First-principles data

Within MACE-MPA-0 (machine-learned potential), MoPt$_3$ (Pmmn, #59) is found to have a Voigt–Reuss–Hill shear modulus of 110.0 GPa, a modulus of elasticity (Hill average) of 291.7 GPa, a Poisson's ratio (Voigt–Reuss–Hill average) of 0.326, an aggregate compressional wave velocity V$_P$ of 4.805 km s⁻¹, a S-wave velocity of the polycrystalline material of 2.442 km s⁻¹ and an elastic Debye temperature θ$_D$ of 328.0 K.

RbKH2I4 (I4) was studied in MACE-MPA-0 (machine-learned potential), where its Voigt–Reuss–Hill shear modulus equals 4.37 GPa, its modulus of elasticity (Hill average) equals 11.30 GPa, its maximum phonon frequency at Γ (simulation cell) equals 911.9 cm^-1, its energy per atom referenced to the I422-ordered phase with 100% unlike pairs equals -2.267 meV/atom, its Poisson's ratio (Voigt–Reuss–Hill average) equals 0.292 and its aggregate compressional wave velocity V$_P$ equals 2.065 km s⁻¹.

HfCoSi (R$\bar{3}$m, #166) (on the lattice of VCoSi) was studied in SevenNet-l3i5 (machine-learned potential), where its Voigt–Reuss–Hill shear modulus equals 41.80 GPa, its modulus of elasticity (Hill average) equals 119.1 GPa, its single-crystal elastic constant C11 equals 297.4 GPa, its single-crystal elastic constant C12 equals 240.4 GPa, its single-crystal elastic constant C13 equals 240.6 GPa and its single-crystal elastic constant C33 equals 321.4 GPa.

Zn$_3$CdHg$_2$S$_6$ (P1, #1) was studied in MACE-MPA-0 (machine-learned potential), where its Voigt–Reuss–Hill shear modulus equals 21.69 GPa, its modulus of elasticity (Hill average) equals 57.96 GPa, its Poisson's ratio (Voigt–Reuss–Hill average) equals 0.336, its aggregate compressional wave velocity V$_P$ equals 4.038 km s⁻¹, its S-wave velocity of the polycrystalline material equals 2.007 km s⁻¹ and its elastic Debye temperature θ$_D$ equals 235.2 K.

LaB$_6$ (P4/mmm, #123) (on the lattice of PuB6) was studied in SevenNet-l3i5 (machine-learned potential), where its Voigt–Reuss–Hill shear modulus equals 90.22 GPa, its modulus of elasticity (Hill average) equals 235.2 GPa, its single-crystal elastic constant C11 equals 401.6 GPa, its single-crystal elastic constant C12 equals 97.99 GPa, its single-crystal elastic constant C44 equals 62.82 GPa and its Poisson's ratio (Voigt–Reuss–Hill average) equals 0.303. When unstrained LaB6 (Pm-3m) is measured, the Young's modulus is 400 GPa and the Poisson's ratio is 0.2.

Fe$_9$CoPt$_2$ (C2/m, #12) was studied in SevenNet-l3i5 (machine-learned potential), where its Voigt–Reuss–Hill shear modulus equals 36.48 GPa, its modulus of elasticity (Hill average) equals 102.2 GPa, its Poisson's ratio (Voigt–Reuss–Hill average) equals 0.402, its aggregate compressional wave velocity V$_P$ equals 4.625 km s⁻¹, its S-wave velocity of the polycrystalline material equals 1.876 km s⁻¹ and its elastic Debye temperature θ$_D$ equals 271.0 K.

In$_4$NP$_3$ (P3m1, #156) was studied in PET-OMat-S (machine-learned potential), where its Voigt–Reuss–Hill shear modulus equals 30.77 GPa, its modulus of elasticity (Hill average) equals 79.79 GPa, its single-crystal elastic constant C11 equals 106.0 GPa, its single-crystal elastic constant C12 equals 47.03 GPa, its single-crystal elastic constant C13 equals 37.47 GPa and its single-crystal elastic constant C33 equals 133.2 GPa.

Within PET-OMat-S (machine-learned potential), Mg$_2$HgZnSeTe$_3$ (Amm2, #38) is found to have a Voigt–Reuss–Hill shear modulus of 14.82 GPa, a modulus of elasticity (Hill average) of 39.32 GPa, a maximum phonon frequency at Γ (simulation cell) of 278.9 cm^-1, a total energy with respect to the Pmm2-ordered phase of -20.48 meV/atom, a Poisson's ratio (Voigt–Reuss–Hill average) of 0.326 and an aggregate compressional wave velocity V$_P$ of 3.373 km s⁻¹.